{"compound": "oxidation of the Si–C bond in Si(OH)₂F-CH₃ (a cluster model of a low-k organosilicate dielectric) by aqueous H₂O₂", "system": "microsolvated by 3 additional H2O, etchant at 1 M, multistep oxidative route, not the lowest identified", "method": "ωB97M-V/SMD//B3LYP-D4", "remark": "this method missed its lab check; probably too high, as this functional overestimates saddles with a long O-O bond", "Gibbs energy barrier at 25 °C (largest rise from the reactants or any minimum reached first) [kJ/mol]": 161.2}
{"compound": "breaking of the Hf-O bond of HfF₃-OSi(OH)₃ by water in aqueous solution (a model cluster for hafnium silicate)", "system": "neat H₂O, hydrolytic route, 3 added explicit H₂O", "method": "ωB97M-V/SMD//B3LYP-D4", "remark": "this method missed its lab check; the metal has fewer neighbors than in many solids, so may react far more easily than its film; the metal may hold too few waters; ωB97M-V's barriers on metals are below measured ones; forms with a further bridge, which can be much lower, were left out", "Gibbs energy barrier at 25 °C (largest rise from the reactants or any minimum reached first) [kJ/mol]": 58.3, "log10 of the Eyring rate per bond in s⁻¹ (25 °C, in pure water)": 2.6}
{"compound": "Si(OH)₂F-NHSiH₃ + 2 HF reaction in water (Si–N cleavage, silicon nitride cluster model)", "system": "with 3 extra waters treated explicitly, 1 mol L⁻¹ preassembled etchant, via an associative path other than the lowest path identified", "method": "r2SCAN-D4/SMD//B3LYP-D4", "remark": "this method missed its lab check; ωB97M-V's Si-N barriers are far below those from measured etch rates", "Gibbs energy barrier at 25 °C (largest rise from the reactants or any minimum reached first) [kJ/mol]": 37.7}
{"compound": "reaction of HF with Si(OH)₂F–OSi(OH)₃ (model compound for SiO₂) that cleaves the Si–O linkage in aqueous solution", "system": "etchant at 1 mol/L, no additional explicit waters, associative path other than the lowest found", "method": "ωB97M-V/SMD//B3LYP-D4", "remark": "this method missed its lab check", "Gibbs energy barrier at 25 °C (largest rise from the reactants or any minimum reached first) [kJ/mol]": 102.2}
{"compound": "the aqueous cleavage of the Y-O bond of Y(OH)2(H2O)-OY(OH)2(H2O) (a cluster model of Y2O3) by HCl", "system": "3 further explicit waters, etchant at 1 mol/L, its parts already together, a path on which the metal first binds the new group", "method": "ωB97M-V/C-PCM//B3LYP-D4", "remark": "this method missed its lab check; the metal has fewer neighbors than in many solids, so may react far more easily than its film; the metal may hold too few waters; ωB97M-V's barriers on metals are below measured ones; forms with a further bridge, which can be much lower, were left out", "Gibbs energy barrier at 25 °C (largest rise from the reactants or any minimum reached first) [kJ/mol]": 82.0, "log10 of the Eyring rate per bond in s⁻¹ (25 °C, 1 mol/L of preassociated etchant)": -1.6}
{"compound": "Si-N bond-breaking reaction in wet etching of silicon nitride by aqueous F⁻ (cluster model Si(NH₂)₂(OH)-NHSiH₃)", "system": "extra explicit waters: 4, etchant: 1 M, mechanism: associative", "method": "r2SCAN-D4/SMD//B3LYP-D4", "remark": "this method missed its lab check; ωB97M-V's Si-N barriers are far below those from measured etch rates", "Gibbs energy barrier at 25 °C (largest rise from the reactants or any minimum reached first) [kJ/mol]": 47.6, "log10 of the Eyring rate per bond in s⁻¹ (25 °C, 1 mol/L of etchant)": 4.5}
{"compound": "H₂O₂-mediated Sc–O bond scission in the Sc₂O₃ model cluster ScCl₂(H₂O)-OSc(OH)₂(H₂O) in water without cleavage of the etchant's O–O bond", "system": "plus 3 explicit H2O, etchant conc. 1 M, route beginning with attachment of the incoming group to the metal", "method": "r2SCAN-D4/SMD//B3LYP-D4", "remark": "this method missed its lab check; the metal has fewer neighbors than in many solids, so may react far more easily than its film; the metal may hold too few waters; ωB97M-V's barriers on metals are below measured ones; forms with a further bridge, which can be much lower, were left out", "Gibbs energy barrier at 25 °C (largest rise from the reactants or any minimum reached first) [kJ/mol]": 45.4, "log10 of the Eyring rate per bond in s⁻¹ (25 °C, 1 mol/L of etchant)": 4.8}
{"compound": "hydrolysis of the Si–O bond in the SiO₂ cluster model Si(OSiH₃)F₂-OSiH₃ by H2O in aqueous solution", "system": "microsolvated by 4 additional waters, in pure water, associative channel, not the lowest located", "method": "ωB97M-V/C-PCM//B3LYP-D4", "remark": "this method missed its lab check", "Gibbs energy barrier at 25 °C (largest rise from the reactants or any minimum reached first) [kJ/mol]": 68.0}
{"compound": "aqueous GeH₂(SiH₃)-SiH₃ + OH⁻ reaction (Ge–Si cleavage, SiGe cluster model)", "system": "direct reaction in 1 M etchant without forming an adduct, 6 extra explicit solvent waters", "method": "PBE0-D3(BJ)/SMD//B3LYP-D4", "remark": "this method missed its lab check; ωB97M-V's barriers for Ge and SiGe are far above those from measured etch rates", "Gibbs energy barrier at 25 °C (largest rise from the reactants or any minimum reached first) [kJ/mol]": 121.4, "log10 of the Eyring rate per bond in s⁻¹ (25 °C, 1 mol/L of etchant)": -8.5}
{"compound": "the aqueous cleavage of the Zn-O bond of Zn(OH)(H2O)2-OZn(OH)(H2O)2 (a cluster model of an oxide of In, Ga, Zn or Sn, such as IGZO or ITO) by H3PO4", "system": "3 further explicit waters, etchant at 1 mol/L, a path on which the metal first binds the new group", "method": "LC-ωPBE-D3(BJ)/SMD//B3LYP-D4", "remark": "this method missed its lab check; the metal has fewer neighbors than in many solids, so may react far more easily than its film; the metal may hold too few waters; ωB97M-V's barriers on metals are below measured ones; forms with a further bridge, which can be much lower, were left out", "Gibbs energy barrier at 25 °C (largest rise from the reactants or any minimum reached first) [kJ/mol]": 29.0, "log10 of the Eyring rate per bond in s⁻¹ (25 °C, 1 mol/L of etchant)": 7.7}
{"compound": "aqueous-phase Al–O bond scission by HF + H₃O⁺ in the Al₂O₃ model cluster Al(OH)F(H₂O)-OAl(OH)₂(H₂O)", "system": "reactants plus 3 explicit H2O, preformed etchant complex conc. 1 M, incoming group attaches to the metal first", "method": "ωB97M-V/SMD//B3LYP-D4", "remark": "this method missed its lab check; the metal has fewer neighbors than in many solids, so may react far more easily than its film; the metal may hold too few waters; ωB97M-V's barriers on metals are below measured ones; forms with a further bridge, which can be much lower, were left out", "Gibbs energy barrier at 25 °C (largest rise from the reactants or any minimum reached first) [kJ/mol]": 37.3, "log10 of the Eyring rate per bond in s⁻¹ (25 °C, 1 mol/L of preassociated etchant)": 6.3}
{"compound": "aqueous reaction of HCl with Si(NHSiH₃)₂F–NHSiH₃ (a molecular model of silicon nitride) to cleave the Si–N linkage", "system": "associative route in 1 M pre-associated etchant with 3 extra explicit solvent waters", "method": "r2SCAN-D4/SMD//B3LYP-D4", "remark": "this method missed its lab check; ωB97M-V's Si-N barriers are far below those from measured etch rates", "Gibbs energy barrier at 25 °C (largest rise from the reactants or any minimum reached first) [kJ/mol]": 58.4, "log10 of the Eyring rate per bond in s⁻¹ (25 °C, 1 mol/L of preassociated etchant)": 2.6}
{"compound": "aqueous cleavage of the Si-O bond of SiF-O at a corner of the prism Si6O9, on the edge between its two triangles, whose other corners bear H (a cluster model of SiO2) by HF2⁻", "system": "extra explicit waters: 3, etchant: 1 M, mechanism: associative", "method": "LC-ωPBE-D3(BJ)/SMD//B3LYP-D4", "remark": "this method missed its lab check", "Gibbs energy barrier at 25 °C (largest rise from the reactants or any minimum reached first) [kJ/mol]": 44.1, "log10 of the Eyring rate per bond in s⁻¹ (25 °C, 1 mol/L of etchant)": 5.1}
{"compound": "acidic Ge–O hydrolysis (cluster: Ge(SiH₃)₃-OH, model for: SiGe, etchant: aq. H₃O⁺)", "system": "extra explicit waters: 3, etchant: 1 M, mechanism: associative", "method": "ωB97M-V/SMD//B3LYP-D4", "remark": "this method missed its lab check", "Gibbs energy barrier at 25 °C (largest rise from the reactants or any minimum reached first) [kJ/mol]": 35.1, "log10 of the Eyring rate per bond in s⁻¹ (25 °C, 1 mol/L of etchant)": 6.6, "log10 of the second-order Eyring rate constant per bond in L mol⁻¹ s⁻¹ (25 °C, dilute limit)": 6.6}
{"compound": "cleavage of the aluminum-nitrogen (Al-N) bond of the AlN model cluster AlF₂(H₂O)-NHAl(OH)₂(H₂O) by H₂O₂ in water, the O-O bond of H₂O₂ remaining whole", "system": "microsolvated by 3 additional H2O, etchant at 1 M, associative route (new group binds the metal first), not the lowest identified", "method": "r2SCAN-D4/SMD//B3LYP-D4", "remark": "this method missed its lab check; rough, as a constrained structure stands in for a saddle; the metal has fewer neighbors than in many solids, so may react far more easily than its film; the metal may hold too few waters; ωB97M-V's barriers on metals are below measured ones; forms with a further bridge, which can be much lower, were left out", "Gibbs energy barrier at 25 °C (largest rise from the reactants or any minimum reached first) [kJ/mol]": 62.2}
{"compound": "the aqueous cleavage of the Si-N bond of Si(NH2)(OH)2-NH2 (a cluster model of silicon nitride) by H2PO4⁻", "system": "3 further explicit waters, etchant at 1 mol/L, an alternative to the lowest path found, associative path", "method": "r2SCAN-D4/SMD//B3LYP-D4", "remark": "this method missed its lab check; ωB97M-V's Si-N barriers are far below those from measured etch rates", "Gibbs energy barrier at 25 °C (largest rise from the reactants or any minimum reached first) [kJ/mol]": 21.3}
{"compound": "the aqueous cleavage of the Si-N bond of Si(NHSiH3)2(NH2)-NHSiH3 (a cluster model of silicon nitride) by HF with HCl", "system": "3 further explicit waters, etchant at 1 mol/L, its parts already together, associative path", "method": "ωB97M-V/C-PCM//B3LYP-D4", "remark": "this method missed its lab check; ωB97M-V's Si-N barriers are far below those from measured etch rates", "Gibbs energy barrier at 25 °C (largest rise from the reactants or any minimum reached first) [kJ/mol]": 32.6, "log10 of the Eyring rate per bond in s⁻¹ (25 °C, 1 mol/L of preassociated etchant)": 7.1}
{"compound": "reaction of H₃PO₄ with Ti(OH)₃–OTi(OH)₃ (model compound for TiO₂) that cleaves the Ti–O linkage in aqueous solution", "system": "microsolvated by 2 additional H2O, etchant at 1 M, associative route (new group binds the metal first), not the lowest identified", "method": "PBE0-D3(BJ)/SMD//B3LYP-D4", "remark": "this method missed its lab check; the metal has fewer neighbors than in many solids, so may react far more easily than its film; the metal may hold too few waters; ωB97M-V's barriers on metals are below measured ones; forms with a further bridge, which can be much lower, were left out", "Gibbs energy barrier at 25 °C (largest rise from the reactants or any minimum reached first) [kJ/mol]": 59.6}
{"compound": "hydrolytic cleavage of the silicon–oxygen bond of the SiO₂ model compound SiF₃-OSi(OH)F₂ facilitated by aqueous H₃PO₄", "system": "3 additional explicit H₂O, etchant at 1 mol L⁻¹, alternative pathway (associative) rather than the lowest found", "method": "LC-ωPBE-D3(BJ)/SMD//B3LYP-D4", "remark": "this method missed its lab check; rough, as a constrained structure stands in for a saddle", "Gibbs energy barrier at 25 °C (largest rise from the reactants or any minimum reached first) [kJ/mol]": 52.6}
{"compound": "the aqueous cleavage of the Si-Si bond of SiF2-Si on an edge of a ten-atom cage cut from silicon and capped with H, as on a (100) face (a cluster model of silicon) by HF2⁻ with NH4⁺", "system": "3 further explicit waters, etchant at 1 mol/L, its parts already together, associative path", "method": "ωB97M-V/SMD//B3LYP-D4", "remark": "this method missed its lab check", "Gibbs energy barrier at 25 °C (largest rise from the reactants or any minimum reached first) [kJ/mol]": 47.6, "log10 of the Eyring rate per bond in s⁻¹ (25 °C, 1 mol/L of preassociated etchant)": 4.5}
{"compound": "the aqueous cleavage of the Si-O bond of Si(CH3)(OH)2-OSi(OH)3 (a cluster model of a low-k organosilicate) by HF2⁻ with NH4⁺", "system": "3 further explicit waters, etchant at 1 mol/L, its parts already together, an alternative to the lowest path found, associative path", "method": "ωB97M-V/C-PCM//B3LYP-D4", "remark": "this method missed its lab check", "Gibbs energy barrier at 25 °C (largest rise from the reactants or any minimum reached first) [kJ/mol]": 64.1}
{"compound": "solution-phase oxidation by HO₂⁻ of the Si–Si linkage in Si(OH)₃–SiH(SiH₃)₂ (a cluster mimicking silicon, with water as solvent)", "system": "multistep oxidation in 1 M etchant with 3 extra explicit solvent waters", "method": "ωB97M-V/SMD//B3LYP-D4", "remark": "this method missed its lab check", "Gibbs energy barrier at 25 °C (largest rise from the reactants or any minimum reached first) [kJ/mol]": 35.3, "log10 of the Eyring rate per bond in s⁻¹ (25 °C, 1 mol/L of etchant)": 6.6, "log10 of the second-order Eyring rate constant per bond in L mol⁻¹ s⁻¹ (25 °C, dilute limit)": 9.9}
{"compound": "HF₂⁻-mediated Si–O bond scission in aqueous Si(CH₂Cl)(CH₃)₂-OSiH₃ (a molecular model of a silylated oxide or low-dielectric-constant film)", "system": "extra explicit waters: 3, etchant: 1 M, mechanism: associative", "method": "r2SCAN-D4/SMD//B3LYP-D4", "remark": "this method missed its lab check", "Gibbs energy barrier at 25 °C (largest rise from the reactants or any minimum reached first) [kJ/mol]": 72.5, "log10 of the Eyring rate per bond in s⁻¹ (25 °C, 1 mol/L of etchant)": 0.1}
{"compound": "aqueous cleavage of the Ge-H bond of Ge(GeH3)3-H (a cluster model of germanium) by F⁻ with NH4⁺", "system": "adduct-free direct pathway, 1 M etchant as a preformed complex, 3 added explicit waters", "method": "LC-ωPBE-D3(BJ)/SMD//B3LYP-D4", "remark": "this method missed its lab check; ωB97M-V's barriers for Ge and SiGe are far above those from measured etch rates", "Gibbs energy barrier at 25 °C (largest rise from the reactants or any minimum reached first) [kJ/mol]": 156.4, "log10 of the Eyring rate per bond in s⁻¹ (25 °C, 1 mol/L of preassociated etchant)": -14.6}